{"formula": "MoNi3Cu4", "sg": "No. 115", "xc": "AM05", "density of states within about 0.4 eV of the Fermi level [states/eV per atom]": 0.994, "spin polarisation near the Fermi level [%]": 2.64, "largest spin moment on one atom [μB]": 0.265}